Calculations on B4PAsSb2 (space group R3m, #160) with GGA-PBEsol (remark: without LO-TO splitting) yield a highest-frequency Γ mode without LO–TO splitting of 759 1/cm. With r2SCAN+SOC, we obtain for V2TiSi2C5 (space group P3m1, #156) a volume of 11.3 A^3/atom. Calculations on body-centered cubic Ta ([110]–[001] shear strain: +2.25%) with r²SCAN yield a mean NN distance of 2.832 Å, a minimum distance from Ta to its nearest neighbors of 2.832 Å and a longest Ta bond length in the first coordination shell of 2.893 Å. Calculations on Mg2Sc3TiC2Sn2 (space group Fmmm) with r²SCAN yield a D(E) averaged from about 0.4 eV below to about 0.4 eV above EF of 0.333 states/eV per atom, a maximum zone-centre vibrational frequency of the computational cell of 595.4 1/cm and an excess enthalpy over a mechanical mixture of P4/mmm MgSc2CSn and P4/mmm MgTi2CSn of 12.20 meV atom⁻¹. With HSE12s, we obtain for V3TiC2N2 (space group I4/mmm, #139) (in the unit cell of TiNb3C2N2) a D(E) averaged from about 0.2 eV below to about 0.2 eV above EF of 0.486 states/eV per atom. With GGA-PBEsol, we obtain for ordered Ga0.25Al0.75Sb0.75As0.25 (space group Pmm2, #25) (remark: doubtful) a conduction-band effective mass of 0.07 m_0. With r²SCAN, we obtain for PtMo (space group P4/nmm, #129) a D(E) averaged from about 0.2 eV below to about 0.2 eV above EF of 0.578 states/eV per atom, an average vF of 5.712 10⁵ m/s, a directionally averaged bare plasma frequency of 6.465 eV, an in-plane Drude plasma frequency of 7.160 eV, a c-axis Drude plasma frequency of 4.781 eV and a mean ρ0 × λ over crystal directions of 8.270 10⁻¹⁶ Ω m². With rVV10, we obtain for ordered GeS0.5Te0.5Se (space group Cm, #8) a Se–neighbour distance averaged over the 2 closest atoms of 2.432 Å and a Te–neighbour distance averaged over the 2 closest atoms of 2.626 Å. With r2SCAN+D3(BJ)-ATM, we obtain for Ga3BP4 (space group R3m, #160) (remark: doubtful) an average electronic part of the relative permittivity of 9.577 and a static refractive index n(0) averaged over directions of 3.095. With GGA-PBEsol, we obtain for CaP (space group C2/m) a volume of 21.7 A^3/atom. Calculations on AlBNAs (space group Amm2, #38) with AK13 yield a theoretical VBM–CBM gap of 2.25 eV. With r²SCAN, we obtain for Mg4CsPAs2 (space group P4/mmm, #123) a volume of 26.4 A^3/atom.